Simulation summary

When the gas-phase dissociation SbCl2(OiPr) → SbCl(OiPr) + Cl is calculated with r2SCAN-D4//ωB97X-D3(BJ) (remark: not checked against measurements), the bond strength (BDE, 0 K) is 3.58 eV. We ran ωB97M-V//ωB97X-D3(BJ) on the gas-phase dissociation ScCl2(NiPr2) → ScCl2 + NiPr2 (remark: not checked against measurements) and found that its bond strength (BDE, 0 K) is 3.95 eV. When the gas-phase dissociation NiMe2(tmeda) → NiMe(tmeda) + CH3 (tmeda: tetramethylethylenediamine) is calculated with ωB97M-V//ωB97X-D3(BJ) (remark: not checked against measurements), the bond strength (BDE, 0 K) is 1.91 eV. When the gas-phase dissociation RhCp(vtms)(CO) → Rh(vtms)(CO) + Cp (vtms: vinyltrimethylsilane) is calculated with B2GP-PLYP-D3(BJ)//ωB97X-D3(BJ) (remark: not checked against measurements), the bond strength (BDE, 0 K) is 3.90 eV. When the gas-phase dissociation PH2(NiPr2) → PH2 + NiPr2 is calculated with r2SCAN-D4//ωB97X-D3(BJ) (remark: not checked against measurements), the bond strength (BDE, 0 K) is 2.39 eV. We ran CCSD(T)//ωB97X-D3(BJ) on the gas-phase dissociation Se(tBu)2 → Se(tBu) + tBu (remark: not checked against measurements) and found that its bond strength (BDE, 0 K) is 2.45 eV. We ran ωB97M-V//ωB97X-D3(BJ) on the gas-phase reaction Ru(CO)4(C5H5N) → Ru(CO)4 + C5H5N (py: pyridine) (remark: not checked against measurements) and found that its bond strength (BDE, 0 K) is 1.03 eV. When the gas-phase dissociation Ge(MeCp)2 → Ge(MeCp) + MeCp is calculated with B2GP-PLYP-D3(BJ)//ωB97X-D3(BJ) (remark: not checked against measurements), the bond strength (BDE, 0 K) is 2.85 eV. When the gas-phase dissociation YCp2(SH) → YCp(SH) + Cp is calculated with r2SCAN-D4//ωB97X-D3(BJ) (remark: not checked against measurements), the bond strength (BDE, 0 K) is 4.48 eV. When the gas-phase dissociation Cr(CO)4(PMe3) → Cr(CO)4 + PMe3 is calculated with ωB97M-V//ωB97X-D3(BJ) (remark: not checked against measurements), the bond strength (BDE, 0 K) is 1.81 eV. We ran ωB97M-V//ωB97X-D3(BJ) on the gas-phase dissociation MnCp(CO)(SMe2) → Mn(CO)(SMe2) + Cp (remark: not checked against measurements; spin-contaminated) and found that its bond strength (BDE, 0 K) is 3.78 eV. We ran B2GP-PLYP-D3(BJ)//ωB97X-D3(BJ) on the gas-phase dissociation MnCp(CO)2(PF3) → MnCp(CO)2 + PF3 (remark: not checked against measurements; the double hybrid and the other functionals disagree; a ground state's spin is unsure; spin-contaminated) and found that its bond strength (BDE, 0 K) is 3.35 eV. When the gas-phase dissociation Zr(OMe)4(OMe2) → Zr(OMe)3(OMe2) + OCH3 is calculated with PBE0-D3(BJ)//ωB97X-D3(BJ) (remark: not checked against measurements), the bond strength (BDE, 0 K) is 4.61 eV. When the gas-phase dissociation IrCp(CO)(thf) → IrCp(thf) + CO (thf: tetrahydrofuran) is calculated with ωB97M-V//ωB97X-D3(BJ) (remark: not checked against measurements; far from the other functionals; a ground state's spin is unsure), the bond strength (BDE, 0 K) is 2.70 eV. We ran ωB97M-V//ωB97X-D3(BJ) on the gas-phase dissociation HfCl3(hmds) → HfCl2(hmds) + Cl (hmds: bis(trimethylsilyl)amido) (remark: not checked against measurements) and found that its bond strength (BDE, 0 K) is 5.26 eV. When the gas-phase dissociation Co(EtCp)(OH) → Co(EtCp) + OH is calculated with B2GP-PLYP-D3(BJ)//ωB97X-D3(BJ) (remark: not checked against measurements), the bond strength (BDE, 0 K) is 3.94 eV. When the gas-phase dissociation SbCl2(NEt2) → SbCl(NEt2) + Cl is calculated with ωB97M-V//ωB97X-D3(BJ) (remark: not checked against measurements), the bond strength (BDE, 0 K) is 3.48 eV. We ran r2SCAN-D4//ωB97X-D3(BJ) on the gas-phase dissociation NbPhF4 → NbPhF3 + F (remark: not checked against measurements) and found that its bond strength (BDE, 0 K) is 5.56 eV. When the gas-phase dissociation Nb(NMe2)2 → Nb(NMe2) + NMe2 is calculated with CCSD(T)//ωB97X-D3(BJ) (remark: not checked against measurements), the bond strength (BDE, 0 K) is 3.75 eV. We ran PBE0-D3(BJ)//ωB97X-D3(BJ) on the gas-phase dissociation PMe2(OiPr) → PMe(OiPr) + CH3 (remark: not checked against measurements) and found that its bond strength (BDE, 0 K) is 2.92 eV. We ran PBE0-D3(BJ)//ωB97X-D3(BJ) on the gas-phase dissociation Y(OH)(OEt)2 → Y(OEt)2 + OH (remark: not checked against measurements) and found that its bond strength (BDE, 0 K) is 5.04 eV. When the gas-phase dissociation NiH(dmamp) → Ni(dmamp) + H (dmamp: 1-dimethylamino-2-methyl-2-propoxo) is calculated with B2GP-PLYP-D3(BJ)//ωB97X-D3(BJ) (remark: not checked against measurements; spin-contaminated; an electronic state is unsure), the bond strength (BDE, 0 K) is 3.38 eV. We ran CCSD(T)//ωB97X-D3(BJ) on Cl atom loss from gaseous MoCl5(SH) to form MoCl4(SH) (remark: not checked against measurements; some of this molecule's thresholds have a large triples correction) and found that its bond strength (BDE, 0 K) is 1.14 eV. We ran r2SCAN-D4//ωB97X-D3(BJ) on the gas-phase dissociation GaMe2(hmds) → GaMe2 + hmds (hmds: bis(trimethylsilyl)amido) (remark: not checked against measurements) and found that its bond strength (BDE, 0 K) is 3.89 eV.